Calculated properties

With LDA, we obtain for the barium calcium oxide Ba$_{3}$CaO$_{4}$ in Pm$\bar{3}$m, cubic an E$_{form}$ of -2.89 eV per atom.
With PET-OMat-S (machine-learned potential), we obtain for intermetallic TiTaMo$_{2}$ in P4mm, tetragonal an E$_{form}$ of -0.08 eV per atom.
With PBEsol, we obtain for Pb$_{2}$SSe in Fmmm, orthorhombic an E$_{form}$ of -0.55 eV per atom.
With LDA, we obtain for intermetallic BaPt$_{2}$Ga$_{2}$ in P4/nmm, tetragonal (remark: doubtful: it includes the strain energy of another functional's geometry) an E$_{form}$ of -0.81 eV per atom.